DFT results

Mn2GeTe4 (space group No. 62) by r²SCAN+rVV10 -> EFG V_zz (Ge) -0.59 ×10²¹ V/m², electric field gradient asymmetry η at the germanium nucleus 0.02, abs(C_Q) for Ge 2.82 MHz, highest ν_NQR(Ge) 0.469 MHz
ZnGaAl5 (space group No. 123) by DFT (r2SCAN) -> color coordinate L* 93, colour parameter a* 0.00, CIELAB b* -2, C*_ab 2
SrAu5Al3 (space group No. 63) by DFT (r2SCAN) -> E_f -0.53 eV per atom
C22H40N14S4 (space group No. 2) by r²SCAN+rVV10 -> E_f -0.14 eV per atom